{"compound": "Ru2Cu3Pt5Al4", "space_group": "Amm2", "method": "HSE06", "remark": "doubtful: it includes the strain energy of another functional's geometry", "energy of formation [eV per atom]": -0.34}
{"compound": "double perovskite La₂FeCoO₆(112̄0) surface", "space_group": "R3̄", "system": "film 8.2 angstroms in thickness", "method": "r2SCAN", "net moment [μB per atom]": 0.63}
{"compound": "hexagonal BaAuO₂(112̄0) surface", "space_group": "P6₃/mmc", "system": "film 4.2 angstroms in thickness", "method": "HSE06", "remark": "doubtful: it includes the strain energy of another functional's geometry", "surface energy [J/m²]": 0.30}
{"compound": "Cu3VS2Te2", "space_group": "Cmm2", "system": "Ag substituting for Cu (site 2 of 2), 1 in 12", "method": "PBEsol", "calculated widest gap near the Fermi level [eV]": 0.489, "calculated gap between filled and empty levels [eV]": 0.489}
{"compound": "tetragonal LiTl₄F₅", "space_group": "I4/m", "system": "oxygen substituting for fluorine (O_F) (2-fold site), on 1 of 15 sublattice sites", "method": "HSE06", "remark": "doubtful: it includes the strain energy of another functional's geometry", "substitution energy [eV]": 4.29}
{"compound": "FeNb2O6", "space_group": "C2/m", "method": "SCAN+rVV10", "net moment [μB per atom]": 0.44}
{"compound": "Ga3AlP2Sb2", "space_group": "R3m", "system": "(11-20) surface, 6.1 Å film", "method": "r2SCAN", "electron affinity [eV]": 4.83}
{"compound": "α-sodium monouranate(100) surface", "system": "film 14.2 angstroms in thickness", "method": "HISS+SOC", "electron affinity [eV]": 3.06}